DFT results

Cd-doped wurtzite ZnS with Cd on 50% of cation sites, stress-free, one quasi-random Zn24Cd24S48 cell; r²SCAN+rVV10; average effective coordination number of Zn: 4.0; average first-shell bond length of Zn: 2.344 Å; average effective coordination number of Cd: 4.0; average first-shell bond length of Cd: 2.519 Å; average effective coordination number of S: 3.9; average first-shell bond length of S: 2.415 Å
cubic rocksalt (B1) ZnO with sodium and indium substituting 25% and 25% of the cations, respectively, stress-free, one quasi-random Zn24Na12In12O48 cell; r²SCAN+rVV10; average effective coordination number of Zn: 5.2; average first-shell bond length of Zn: 2.123 Å; average effective coordination number of In: 5.9; average first-shell bond length of In: 2.177 Å; average effective coordination number of Na: 5.8; average first-shell bond length of Na: 2.326 Å
sphalerite-type ZnO with Mn occupying 16.7% of the cation sublattice, stress-free, one quasi-random Zn40Mn8O48 cell; r²SCAN+rVV10 (remark: an electronic state is unsure); average effective coordination number of Zn: 4.0; average first-shell bond length of Zn: 1.968 Å; average effective coordination number of Mn: 4.0; average first-shell bond length of Mn: 2.031 Å; average effective coordination number of O: 4.0; average first-shell bond length of O: 1.977 Å
indium-doped rocksalt ZnO, dopant site fraction 12.5%, compensating cation-vacancy site fraction 6.25%, stress-free, one quasi-random Zn39In6O48 cell; r²SCAN+rVV10; average effective coordination number of Zn: 5.6; average first-shell bond length of Zn: 2.116 Å; average effective coordination number of In: 5.9; average first-shell bond length of In: 2.160 Å; average effective coordination number of O: 5.4; average first-shell bond length of O: 2.127 Å
layered hexagonal Zn0.67Mg0.33O doped with 16.7 cat% Ca, held flat, stress-free, one quasi-random Zn24Mg16Ca8O48 cell; r²SCAN+rVV10; average effective coordination number of Zn: 4.6; average first-shell bond length of Zn: 2.049 Å; average effective coordination number of Mg: 4.7; average first-shell bond length of Mg: 2.045 Å; average effective coordination number of Ca: 4.9; average first-shell bond length of Ca: 2.230 Å
ZB Zn0.67Mg0.33O containing titanium dopants on 4.17% of cation sites and compensating cation vacancies at a site fraction of 4.17%, stress-free, one quasi-random Zn28Mg16Ti2O48 cell; r²SCAN+rVV10; average effective coordination number of Zn: 3.9; average first-shell bond length of Zn: 1.962 Å; average effective coordination number of Mg: 3.9; average first-shell bond length of Mg: 1.956 Å; average effective coordination number of Ti: 3.9; average first-shell bond length of Ti: 1.829 Å
Ca-doped wurtzite ZnS with Ca on 8.33% of cation sites, stress-free, one quasi-random Zn44Ca4S48 cell; r²SCAN+rVV10; average effective coordination number of Zn: 4.0; average first-shell bond length of Zn: 2.334 Å; average effective coordination number of Ca: 4.1; average first-shell bond length of Ca: 2.646 Å; average effective coordination number of S: 3.9; average first-shell bond length of S: 2.344 Å
Zr-doped layered hexagonal Zn0.67Mg0.33O with charge-compensating cation vacancies (Zr on 2.08%, vacancies on 2.08% of cation sites), layers held flat, stress-free, one quasi-random Zn30Mg16ZrO48 cell; r²SCAN+rVV10; average effective coordination number of Zn: 4.5; average first-shell bond length of Zn: 2.029 Å; average effective coordination number of Mg: 4.6; average first-shell bond length of Mg: 2.020 Å; average effective coordination number of Zr: 4.9; average first-shell bond length of Zr: 2.021 Å
indium-doped wurtzite Zn0.67Mg0.33O (4.17% of the cation sites) with 2.08% compensating cation vacancies, stress-free, one quasi-random Zn29Mg16In2O48 cell; r²SCAN+rVV10; average effective coordination number of Zn: 4.0; average first-shell bond length of Zn: 1.970 Å; average effective coordination number of Mg: 4.0; average first-shell bond length of Mg: 1.967 Å; average effective coordination number of In: 4.1; average first-shell bond length of In: 2.084 Å
ZnO with 4.17% of anion sites occupied by S, in the layered hexagonal form held flat, stress-free, Zn48O46S2 cell; r²SCAN+rVV10; average effective coordination number of Zn: 4.2; average first-shell bond length of Zn: 2.026 Å; average effective coordination number of O: 4.2; average first-shell bond length of O: 2.019 Å; average effective coordination number of S: 5.0; average first-shell bond length of S: 2.265 Å